Task: estimate the rev-vdW-DF2 result for the band of the symmetric C-H stretch of CH3 bonded to Si (3 modes per cell) at the reacting site before the step O-SiMe3* + BCl3 → O-BCl2* + SiMe3Cl (earlier: SiMe3(NMe2) binds at O-H and loses NMe2 as HNMe2) on hydroxylated α-cristobalite SiO₂(101) (single silanols, 4.9 OH/nm²) (supercell cross-section 1.6 nm²) (remark: such values missed their lab check in r2SCAN+rVV10).
Answer: harmonic wavenumber (intensity-weighted mean) 2931 cm-1